We ran PBE+D3 on hexagonal LiZnSb (P63mc) (at 6 GPa) and found that its effective mass of electrons is 0.32 m_0.
We ran rVV10 on AsCl₃ (arsenous chloride) (P2₁2₁2₁) (remark: doubtful: it includes the strain energy of another functional's geometry) and found that its formation enthalpy is -0.9 eV atom⁻¹.
When CuZnS₂ (P3m1) ((0001)-plane biaxial strain: +3%) is calculated with PBEsol, the lattice strain perpendicular to the (0001) planes is -2.062 %.
We ran PBEsol on IrCo₂Ni (R3̄m) (remark: not the ground state) and found that its net magnetization is 1.2 Bohr magnetons per atom.
We ran PBEsol on Cu₂CoSnSe₄ (copper cobalt tin selenide) (Fmm2) (-3% [001] uniaxial strain) and found that its net magnetization is 0.0 Bohr magnetons per atom.
When GePbCSn (Pmm2) is calculated with PBE, the mean density of states in a window of roughly ±0.2 eV centred on E_F is 0.374 states/eV per atom and the average Fermi velocity is 6.088 10⁵ m/s.
When InBAs₂ (P3m1) (in the InBP₂ lattice) is calculated with PBEsol, the mean nearest-neighbor separation is 2.146 Å and the As-site bond distance averaged over the first neighbor shell is 2.109 Å.
When Ge₃Si₃N₈ (Imm2) ((001)-plane biaxial strain: -2%) is calculated with PBEsol, the strain-induced change in total energy is 11.39 meV atom⁻¹ and the average in-plane stress (tensile positive) is -10.20 GPa.